Simulation summary

When Se substituting for O in m-zirconia (3-coordinate O site, mean O–Zr bond length 2.09 Å, spin-only moments 1 μB (charge +3) and 0 μB (charge +2)) is calculated with r2SCAN (remark: it has rearranged away from the named sites; one charge is never the lowest (negative U)), the ΔQ in the one-dimensional configuration coordinate diagram (+3/+2) is 2.11 amu^½ Å and the maximum atomic displacement between charge states +3 and +2 is 0.21 Å. We ran r2SCAN on Tc substituting for Si in low quartz (silica) (total magnetization (μB): 4 for q = -1, 3 for q = -2) and found that its ΔQ in the one-dimensional configuration coordinate diagram (-1/-2) is 3.58 amu^½ Å and its maximum atomic displacement between charge states -1 and -2 is 0.41 Å.